Computed values

At the DFT (r2SCAN) level, Ca2As2O7 (P-1, #2) shows a bulk modulus of 91 GPa.